Q: What does r²SCAN give for Ba2Zn3In2 (C2/m) (remark: metallic, and in good metals electrons carry most of the heat)?
A: The B/G is 2.27, the longitudinal acoustic velocity is 3.17 km s⁻¹, the transverse acoustic velocity is 1.67 km s⁻¹, the vm is 1.86 km s⁻¹, the T_Debye is 179 K and the κph,min is 0.38 W/mK.

Task: estimate the r²SCAN result for CaY2Sn9 (P4/mmm, #123) (remark: metallic, and in good metals electrons carry most of the heat).
Answer: B/G 2.75, longitudinal acoustic velocity 3.55 km s⁻¹, transverse acoustic velocity 1.75 km s⁻¹, vm 1.97 km s⁻¹, T_Debye 198 K and κph,min 0.45 W/mK

Task: estimate the r²SCAN result for BaCu2Zn (R-3m, #166) (remark: metallic, and in good metals electrons carry most of the heat).
Answer: B/G 2.78, longitudinal acoustic velocity 3.54 km s⁻¹, transverse acoustic velocity 1.75 km s⁻¹, vm 1.96 km s⁻¹, T_Debye 208 K and κph,min 0.49 W/mK

Q: What does r²SCAN give for Sr2Pd4CuSn3 (P-4m2, #115) (remark: metallic, and in good metals electrons carry most of the heat)?
A: The B/G is 5.23, the longitudinal acoustic velocity is 3.69 km s⁻¹, the transverse acoustic velocity is 1.44 km s⁻¹, the vm is 1.63 km s⁻¹, the T_Debye is 173 K and the κph,min is 0.46 W/mK.

Task: estimate the r2SCAN+rVV10 result for BTe (R-3m, #166).
Answer: B/G 1.22, longitudinal acoustic velocity 3.94 km s⁻¹, transverse acoustic velocity 2.46 km s⁻¹, vm 2.71 km s⁻¹, T_Debye 294 K and κph,min 0.65 W/mK

Q: What does r²SCAN give for V6Mo3Cr (P21/m) (remark: metallic, and in good metals electrons carry most of the heat)?
A: The B/G is 2.83, the longitudinal acoustic velocity is 5.60 km s⁻¹, the transverse acoustic velocity is 2.75 km s⁻¹, the vm is 3.08 km s⁻¹, the T_Debye is 382 K and the κph,min is 1.1 W/mK.

Q: What does r²SCAN give for Ba5SiO4Cl6 (C2/c, #15)?
A: The B/G is 2.07, the longitudinal acoustic velocity is 3.83 km s⁻¹, the transverse acoustic velocity is 2.08 km s⁻¹, the vm is 2.32 km s⁻¹, the T_Debye is 236 K and the κph,min is 0.52 W/mK.

Task: estimate the r²SCAN result for La6Sn2CN (Fm-3m, #225) (remark: metallic, and in good metals electrons carry most of the heat).
Answer: B/G 1.60, longitudinal acoustic velocity 4.42 km s⁻¹, transverse acoustic velocity 2.58 km s⁻¹, vm 2.86 km s⁻¹, T_Debye 282 K and κph,min 0.58 W/mK

Task: estimate the r²SCAN result for GaRhTaO6 (P4_2nm, #102).
Answer: B/G 2.71, longitudinal acoustic velocity 6.78 km s⁻¹, transverse acoustic velocity 3.37 km s⁻¹, vm 3.78 km s⁻¹, T_Debye 510 K and κph,min 1.5 W/mK

Q: What does r²SCAN give for Sr3ScTi2O9 (P-3m1, #164) (remark: metallic, and in good metals electrons carry most of the heat)?
A: The B/G is 1.67, the longitudinal acoustic velocity is 7.80 km s⁻¹, the transverse acoustic velocity is 4.50 km s⁻¹, the vm is 5.00 km s⁻¹, the T_Debye is 641 K and the κph,min is 1.7 W/mK.

Q: What does r²SCAN give for B-type holmium sesquioxide?
A: The B/G is 2.23, the longitudinal acoustic velocity is 5.30 km s⁻¹, the transverse acoustic velocity is 2.81 km s⁻¹, the vm is 3.14 km s⁻¹, the T_Debye is 393 K and the κph,min is 1.1 W/mK.
In the lab, Ho2O3 (Mn2O3 type, Ia-3) shows a longitudinal speed of sound of 5.139 km/s (polycrystal, 298 K, resonance), a transverse speed of sound of 2.793 km/s (polycrystal, 298 K, resonance) and a Debye temperature of 376.9 K (polycrystal, 298 K, from elastic constants).

Q: What does r²SCAN give for CaPd3P2 (C2/m, #12) (remark: metallic, and in good metals electrons carry most of the heat)?
A: The B/G is 2.73, the longitudinal acoustic velocity is 5.07 km s⁻¹, the transverse acoustic velocity is 2.52 km s⁻¹, the vm is 2.82 km s⁻¹, the T_Debye is 330 K and the κph,min is 0.86 W/mK.

Q: What does r²SCAN give for YSn (Cmcm) (remark: metallic, and in good metals electrons carry most of the heat)?
A: The B/G is 1.86, the longitudinal acoustic velocity is 4.37 km s⁻¹, the transverse acoustic velocity is 2.45 km s⁻¹, the vm is 2.72 km s⁻¹, the T_Debye is 268 K and the κph,min is 0.57 W/mK.

Task: estimate the r2SCAN+rVV10 result for Bi2Cu2Al2S3Cl8 (P63/m).
Answer: B/G 2.21, longitudinal acoustic velocity 3.41 km s⁻¹, transverse acoustic velocity 1.81 km s⁻¹, vm 2.02 km s⁻¹, T_Debye 207 K and κph,min 0.46 W/mK

Q: What does r²SCAN give for PdAu4Zn5 (P4/mmm, #123) (remark: metallic, and in good metals electrons carry most of the heat)?
A: The B/G is 6.43, the longitudinal acoustic velocity is 3.57 km s⁻¹, the transverse acoustic velocity is 1.28 km s⁻¹, the vm is 1.45 km s⁻¹, the T_Debye is 174 K and the κph,min is 0.55 W/mK.

Q: What does r²SCAN give for LaYAl6 (P-6m2, #187) (remark: metallic, and in good metals electrons carry most of the heat)?
A: The B/G is 1.57, the longitudinal acoustic velocity is 5.75 km s⁻¹, the transverse acoustic velocity is 3.37 km s⁻¹, the vm is 3.74 km s⁻¹, the T_Debye is 403 K and the κph,min is 0.91 W/mK.

Task: estimate the r2SCAN+rVV10 result for La4Bi3Se (P2/c) (remark: metallic, and in good metals electrons carry most of the heat).
Answer: B/G 1.77, longitudinal acoustic velocity 3.63 km s⁻¹, transverse acoustic velocity 2.06 km s⁻¹, vm 2.29 km s⁻¹, T_Debye 210 K and κph,min 0.41 W/mK

Q: What does r²SCAN give for Hf9W4Se (P6_3/mmc, #194) (remark: metallic, and in good metals electrons carry most of the heat)?
A: The B/G is 2.21, the longitudinal acoustic velocity is 4.00 km s⁻¹, the transverse acoustic velocity is 2.13 km s⁻¹, the vm is 2.38 km s⁻¹, the T_Debye is 259 K and the κph,min is 0.62 W/mK.

Task: estimate the r2SCAN+rVV10 result for K2AgCaCl5 (Cmc21).
Answer: B/G 2.55, longitudinal acoustic velocity 3.65 km s⁻¹, transverse acoustic velocity 1.85 km s⁻¹, vm 2.08 km s⁻¹, T_Debye 208 K and κph,min 0.46 W/mK

Q: What does r²SCAN give for Pd7InSi2 (I4/mmm, #139) (remark: metallic, and in good metals electrons carry most of the heat)?
A: The B/G is 3.10, the longitudinal acoustic velocity is 4.97 km s⁻¹, the transverse acoustic velocity is 2.36 km s⁻¹, the vm is 2.66 km s⁻¹, the T_Debye is 317 K and the κph,min is 0.87 W/mK.

Q: What does r²SCAN give for SrLaZn4 (Imm2, #44) (remark: metallic, and in good metals electrons carry most of the heat)?
A: The B/G is 2.76, the longitudinal acoustic velocity is 3.25 km s⁻¹, the transverse acoustic velocity is 1.60 km s⁻¹, the vm is 1.80 km s⁻¹, the T_Debye is 189 K and the κph,min is 0.45 W/mK.

Q: What does r²SCAN give for SrPtZn2 (Pnma) (remark: metallic, and in good metals electrons carry most of the heat)?
A: The B/G is 2.94, the longitudinal acoustic velocity is 3.69 km s⁻¹, the transverse acoustic velocity is 1.79 km s⁻¹, the vm is 2.01 km s⁻¹, the T_Debye is 219 K and the κph,min is 0.54 W/mK.

Q: What does r²SCAN give for La2Zn4Ga3Sn (P-4m2) (remark: metallic, and in good metals electrons carry most of the heat)?
A: The B/G is 2.09, the longitudinal acoustic velocity is 4.19 km s⁻¹, the transverse acoustic velocity is 2.26 km s⁻¹, the vm is 2.53 km s⁻¹, the T_Debye is 275 K and the κph,min is 0.65 W/mK.

Task: estimate the r²SCAN result for SrMg3Al8 (P3m1, #156) (remark: metallic, and in good metals electrons carry most of the heat).
Answer: B/G 2.10, longitudinal acoustic velocity 6.15 km s⁻¹, transverse acoustic velocity 3.32 km s⁻¹, vm 3.71 km s⁻¹, T_Debye 408 K and κph,min 0.97 W/mK